DFT results

oxygen vacancy near the Al2SiO5/GaN(0001) interface, 4.8 Å deep in a-Al2SiO5 on N-face GaN (000-1), interface 2, 3 Al neighbours | hybrid DFT (HSE06) (remark: one site in one model; a metastable level; not converged with the cell's size; this method missed its lab check; includes rebonding) | vertical transition level relative to the valence band maximum of GaN, q = 0 → +1: 0.73 eV | E_relax after vertical transition (0 → +1): 2.25 eV | mass-weighted structural difference between the equilibrium geometries in charge states +1 and 0: 14.8 amu^½ Å
an N vacancy near the interface of pseudomorphic Al0.5Ga0.5N on GaN(0001), 1.5 Å into the Al0.5Ga0.5N from interface 2, the N face, (000-1), of GaN against Al0.5Ga0.5N, at a site bonded to 2 Al + 2 Ga | hybrid DFT (HSE06) (remark: one site in one model; a metastable level; this method missed its lab check) | vertical transition level relative to the valence band maximum of GaN, q = +3 → +2: 1.56 eV | E_relax after vertical transition (+3 → +2): 1.07 eV | vertical transition level relative to the valence band maximum of GaN, q = +2 → +3: -0.50 eV | E_relax after vertical transition (+2 → +3): 0.98 eV | mass-weighted structural difference between the equilibrium geometries in charge states +3 and +2: 3.7 amu^½ Å
Ga-site vacancy close to the SiO2/GaN(1-100) interface, at a depth of 0.6 Å in the GaN from interface 2, with 3 N + 1 O as nearest neighbors | hybrid DFT (HSE06) (remark: one site in one model; includes a wider rearrangement of the stack; the carrier is trapped on other atoms nearby; not converged with the cell's size; this method missed its lab check; includes rebonding) | vertical transition level relative to the valence band maximum of GaN, q = +1 → 0: 3.64 eV | E_relax after vertical transition (+1 → 0): 1.15 eV | vertical transition level relative to the valence band maximum of GaN, q = 0 → +1: 0.84 eV | E_relax after vertical transition (0 → +1): 1.65 eV | mass-weighted structural difference between the equilibrium geometries in charge states +1 and 0: 15.5 amu^½ Å